{"compound": "Al2Sc", "space_group": "Fd-3m", "system": "free-standing 1.83 nm thick (100) film, 19 atomic layers, both faces Al-terminated, 300 K, current along the less conductive in-plane <110> axis, by projection on atomic spheres", "method": "r2SCAN meta-GGA", "relative contribution of atomic layer 1 from the top (aluminum) to the ballistic conductance [%]": 3.5, "relative contribution of atomic layer 2 from the top (scandium) to the ballistic conductance [%]": 13.0, "relative contribution of atomic layer 3 from the top (aluminum) to the ballistic conductance [%]": 1.9, "relative contribution of atomic layer 4 from the top (scandium) to the ballistic conductance [%]": 10.3, "relative contribution of atomic layer 5 from the top (aluminum) to the ballistic conductance [%]": 2.0, "relative contribution of atomic layer 6 from the top (scandium) to the ballistic conductance [%]": 9.5}
{"compound": "Nb (niobium)", "space_group": "Im-3m", "system": "isolated 0.7 nm thick (110) slab, slab of 3 atomic layers, ordered N adlayer (6.4 atoms/nm²) on the top surface, 300 K, transport along [1-1-1], projected onto atomic spheres", "method": "r2SCAN meta-GGA", "proportion of the total ballistic conductance G_bal in the nitrogen adlayer [%]": 1.4, "layer-resolved ballistic conductance fraction (layer 1 from the top) [%]": 33.0, "layer-resolved ballistic conductance fraction (layer 2 from the top) [%]": 22.3, "layer-resolved ballistic conductance fraction (layer 3 from the top) [%]": 43.3}
{"compound": "Ni2Al3", "space_group": "P-3m1", "system": "isolated 1.8 nm thick (10-10) slab, 16 atomic planes, both outermost planes Al, [1-210] transport at 300 K, from projections onto atom-centered spheres", "method": "r2SCAN meta-GGA", "relative contribution of atomic layer 7 from the top (aluminum) to the ballistic conductance [%]": 1.0, "ballistic conductance projected onto layer 8 from the top (Al + Ni), normalized to the total [%]": 9.9}
{"compound": "Co (cobalt)", "space_group": "P63/mmc", "system": "isolated 1.19 nm thick (0001) slab, slab of 6 atomic layers, ordered Cl adlayer (9.6 atoms/nm²) on the top surface, 300 K, transport along [11-20], projected onto atomic spheres", "method": "DFT (PBEsol)", "remark": "the adsorbed atoms are so close that they probably repel and overlap", "proportion of the total ballistic conductance G_bal in the chlorine adlayer [%]": 3.6, "layer-resolved ballistic conductance fraction (layer 1 from the top) [%]": 17.5, "layer-resolved ballistic conductance fraction (layer 2 from the top) [%]": 13.8, "layer-resolved ballistic conductance fraction (layer 3 from the top) [%]": 15.2, "layer-resolved ballistic conductance fraction (layer 4 from the top) [%]": 17.3, "layer-resolved ballistic conductance fraction (layer 5 from the top) [%]": 13.9}